1. CrFe3Sb4 in P-3m1, (10-10) surface, 10.2 Å film: MACE-MPA-0 (machine-learned potential) surface energy per unit area 0.90 J/m^2
2. Pb4S3Te in Cm, antimony-for-lead substitution (Sb(Pb)) (site 2 of 3), 5% Sb doping: rVV10 theoretical widest gap in the density of states around E_F 0.232 eV, theoretical ε(lowest unoccupied) − ε(highest occupied) 0.000 eV
3. RhPtGe(110) surface in F-43m, film thickness 10.1 Å: DFT-r2SCAN work function Φ 4.89 eV
4. Rh5Si3 in Pbam, (010) surface, 15.2 Å film: OFR2 (remark: doubtful: it includes the strain energy of another functional's geometry) surface energy per unit area 2.12 J/m^2
5. Cu2Te in C2/m, neutral tellurium self-interstitial (Te(i)), cell size N_atoms = 24: HISS average DOS within approximately ±0.4 eV of the Fermi level 0.179 states/eV per atom
6. Hf4VC5 in R-3m, neutral Hf vacancy (site 2 of 2), 30-atom cell: r2SCAN+SOC average DOS within approximately ±0.4 eV of the Fermi level 0.248 states/eV per atom
7. Li2BaCd2Ge2 in R-3m, (10-11) surface, 7.8 Å film: DFT-PBEsol surface energy per unit area 0.78 J/m^2
8. Sc6TeSSe in Cm: DFT-r2SCAN atomic volume 21.4 Å³/atom
9. RhCo3Sb12 in R-3, neutral cobalt antisite on the antimony site (Co(Sb)) (next to 2 Co), 32-atom cell, chemical potentials of the pure elements: DFT-r2SCAN formation energy E_f 2.96 eV
10. Lu12AsPS8 in Amm2: PET-OMAD-S (machine-learned potential) formation enthalpy -1.63 eV/atom
11. Ta2MoGe2Si4 in C2: DFT-r2SCAN average DOS within approximately ±0.2 eV of the Fermi level 0.297 states/eV per atom
12. TaNb2W2Mo in Amm2, neutral Mo vacancy, 24-atom cell, from the pure elements: TM (remark: doubtful: it includes the strain energy of another functional's geometry) formation energy E_f 4.11 eV
13. Ag2HPS4 in P1, As substituting for P, 1 in 4: r2SCAN+D3(BJ)-ATM substitutional energy 1.00 eV
14. HfFe4Pt in F-43m, tantalum-for-hafnium substitution (Ta(Hf)), substituted fraction x = 1/4: rMS-RPBEl average DOS within approximately ±0.4 eV of the Fermi level 0.801 states/eV per atom, DOS spin polarization near E_F -27.53 %, total magnetic moment per cell 32.86 μ_B, largest on-site spin moment 2.151 μ_B
15. Mo4Al3SiGe4 in Imm2: PET-MAD-S 1.6 (machine-learned potential) K_0 164 GPa
16. Y2AuCuSi2 in P-6m2, nickel-for-copper substitution (Ni(Cu)), substituted fraction x = 1/4: SOGGA average DOS within approximately ±0.4 eV of the Fermi level 0.465 states/eV per atom
17. LaYRuPd in F-43m: DFT-PBEsol average DOS within approximately ±0.2 eV of the Fermi level 0.595 states/eV per atom, average band velocity magnitude at E_F 3.570 10⁵ m/s, G_VRH 23.10 GPa, E_Hill 64.42 GPa, c11 135.6 GPa, c12 84.46 GPa
18. Ca4Zn2Cd2As3P in Pm: MACE-MPA-0 (machine-learned potential) transverse wave speed c_T in a polycrystalline solid 2.139 km/s, Debye temperature derived from elastic moduli 245.2 K
19. Bi2Si2O7(110) surface in C2/m, film thickness 16.7 Å: DFT-HSE06 theoretical energy gap 3.62 eV
20. TaIr5(100) surface in Cmmm, film thickness 5.8 Å: MS0 (remark: doubtful: it includes the strain energy of another functional's geometry) surface energy per unit area 3.64 J/m^2
21. YMoN3(010) surface in P21/m, film thickness 5.4 Å: DFT-HSE06 E_vac − E_CBM 2.58 eV
22. Hf3Zr2CN4 in R3m, neutral hafnium vacancy (V(Hf)) (site 3 of 3), 30-atom cell, chemical potentials of the pure elements: r2SCAN+D3(BJ)-ATM formation energy E_f 2.73 eV
23. Hf4ZnInN2 in P-6m2, neutral zinc antisite on the indium site (Zn(In)), cell size N_atoms = 32: DFT-HSE06 average DOS within approximately ±0.4 eV of the Fermi level 0.265 states/eV per atom
24. Ta4FeZn(101) surface in P4/mcc, film thickness 7.8 Å: DFT-HSE06 theoretical energy gap 0.00 eV